Crystal, Symmetry, Case, Functional, Remark, Result
Mo2SSe3, Imm2, "neutral vacant Mo site (next to 4 S and 2 Se), 24-atom cell", HSE06 hybrid DFT, "doubtful: the moment doesn't fit the electron count, so bands are partly filled on this k-mesh", calculated gap between filled and empty levels 0.000 eV; net spin moment of the cell 1 μB; largest spin moment on one atom 0.394 μB
Ge7Si5, P3m1, "As-on-Ge substitution (site 6 of 7), 14.3% As", GGA-PBE, -, calculated gap between filled and empty levels 0.000 eV
Al3Sn, I4/mmm, "neutral Al vacancy (site 1 of 2), 32-atom cell", LAK, -, density of states within about 0.4 eV of the Fermi level 0.446 states/eV per atom
Ga8Se5TeS2, -, 2D slab, r2SCAN meta-GGA, -, hole mass (harmonic mean over directions) 0.276 m_e; energy of mixing from Ga8Se5S3 and Ga8Se5Te3 as such sheets 4.788 meV/atom
In2TeSe, P63mc, "2D slab, 1 layer", MACE-MPA-0+D3(BJ) (machine-learned potential), -, cleavage energy 0.31 J/m2
PbSiGeSn, Pmm2, -, PW91, doubtful: it includes the strain energy of another functional's geometry, energy of mixing from Si2GeSn and Pb2GeSn in the Pmm2 structure 86.73 meV/atom
HfTiS4 (hafnium titanium sulfide), Pc, "(010) facet, 12.4 Å film", GGA-PBE, -, surface energy 0.74 J/m2
PdNiGe2 (palladium nickel germanide), Pmc21, "(010) facet, 17.8 Å film", DFT-LDA, -, density of states within about 0.2 eV of the Fermi level 0.399 states/eV per atom